First-principles data

Formula & Functional & Remark & Energy change on moving the defect from bulk NiAl to the boundary (negative if energetically favourable) [eV] \\
\hline
substitutional Ti–V_Ni pair diffusion along the Σ3 (112)[1$\bar{1}$0] symmetric tilt grain boundary in CsCl-type NiAl & r2SCAN & not checked against measurements; may depend on the cell's width & -0.69 \\